| compound | system | theory | remark | infrared intensity (per cell, field normal to the surface) [km/mol] |
|---|---|---|---|---|
| H/Si(110) (H-capped everywhere but the reacting site) | band of the Si-H stretch of SiH3 bonded to Ge (2 modes per cell) at the reacting site after the step SiH4(g) → SiH3* + H* (at two bonded surface atoms (bare Ge and bare Ge)), 1.3 nm² cell | DFT-PBEsol | not checked against measurements; the product may have lower forms | 28 |
| a-SiO2 with 4.1 surface OH sites per nm² | band of the antisymmetric Mo-Cl stretch of Cl bonded to Mo (mixed with the skeletal bend at Mo bonded to four Cl and two O; skeletal bend at Si bonded to four O; 2 modes per cell) at the reacting site before the step O-H* + O-MoCl4* → (O)2MoCl3* + HCl (earlier: MoCl5 binds at O-H and loses Cl as HCl), 1.5 nm² cell | DFT-PBEsol | not checked against measurements; one small patch, and a learned potential made the glass; less sure, as it couples to atoms that were held | 11 |